r2SCAN predicts that Mn4CoSiB2 in Amm2, #38 has a bulk modulus of 150 GPa. r2SCAN predicts that ScTi3O6 in Ia-3, #206 (remark: the magnetic order is undecided) has a net spin moment of 0.30 Bohr magnetons per atom. r2SCAN predicts that Sr2Y2S5 in P21/m, #11 has a calculated bandgap of 2.15 eV. r2SCAN+rVV10 gives Al3O4 in C2/c a calculated bandgap of 0.00 eV. r2SCAN gives Ti5Co2CuC5 in P4/mmm a calculated density of 5.78 g/cm³, an E_coh per atom of 6.41 eV atom⁻¹ and a total density of states (TDOS) at E_F of 0.148 per eV per atom. r2SCAN+U gives NiCr2GeO6 in R3 a modulus of rigidity (G) of 119 GPa and a Young modulus of 305 GPa. r2SCAN+rVV10 gives VSbF8 in P-1 a maximum on-site magnetic moment of 0.74 μ_B, a saturation magnetization of 0.00 T and an energy gain of the FM state over the most stable alternative spin configuration of -7 meV per magnetic atom. r2SCAN predicts that LaMnFeCrN4 in P1, #1 has a maximum on-site magnetic moment of 3.41 μ_B, a saturation magnetization of 0.03 T, an abs((N_↑ − N_↓)/(N_↑ + N_↓)) at E_F of 10 % and an energy gain of the FM state over the most stable alternative spin configuration of -345 meV per magnetic atom.